| crystal | case | functional | remark | binding energy to the surface (negative if bound) [eV] |
|---|---|---|---|---|
| MoCl5 adsorbed on Si0.5Ge0.5(100)-(2×1), with one H on each dimer atom | coverage 0.82 per nm², intact | r²SCAN+rVV10 | not checked against measurements; one random arrangement of the alloy; a bond of the surface opens | -0.85 |
| H2Se adsorbed at the fluorinated (-111) face of monoclinic HfO2, 18.3 F per square nanometre | coverage 0.76 per nm², intact | rev-vdW-DF2//r²SCAN+rVV10 | not checked against measurements; the surface is metastable, as it has a lower form; a bond of the surface opens | -0.50 |